Q: What does HSE06+D3(BJ) give for HfNBr in Pmmn?
A: The theoretical band gap is 3.2 eV.

Q: What does LDA give for Sc₂CuRu in P4/mmm?
A: The volume is 16 Å³/atom.